DFT results

crystal  symmetry  case  theory  remark  substitution energy [eV]
TiSnPt2Se8  P-1  Nb substituting for Pt, 1 in 4  LDA  doubtful: it includes the strain energy of another functional's geometry  -0.32